First-principles data

Within LAK, ScNbO$_4$ (space group P2$_1$/c) (remark: doubtful: it includes the strain energy of another functional's geometry) is found to have a formation energy per atom of -3.42 eV per atom.